With r2SCAN, we obtain for Ta₄Cr₃Fe intermetallic (space group Pmmm, orthorhombic) an avg. spin mag. moment per Fe (own + induced) of 0.81 μB.
With r2SCAN, we obtain for V₆Mo₅Fe intermetallic (space group Immm, orthorhombic) an avg. spin mag. moment per Fe (own + induced) of 1.48 μB.
With r2SCAN, we obtain for Zr2Co2Si (space group Cmmm) an avg. spin mag. moment per Co (own + induced) of 0.56 μB.
Calculations on V₃Mn intermetallic (space group R3̄m, rhombohedral) with r2SCAN yield an avg. spin mag. moment per Mn (own + induced) of 1.64 μB.
Calculations on CuRb₂Br₃Cl (space group Immm, orthorhombic) with r2SCAN yield an avg. spin mag. moment per Cu (own + induced) of 0.96 μB.
With r2SCAN, we obtain for Ti₆IrSn intermetallic (space group Pm3̄, cubic) an avg. spin mag. moment per Ti (own + induced) of 0.29 μB.
With r2SCAN, we obtain for Nb₆FeP₂ (niobium iron phosphide) (space group P6̄2m, hexagonal) an avg. spin mag. moment per Fe (own + induced) of 0.81 μB.
With r2SCAN, we obtain for La₃FeGa₅ intermetallic (space group P6̄2m, hexagonal) an avg. spin mag. moment per Fe (own + induced) of 2.25 μB.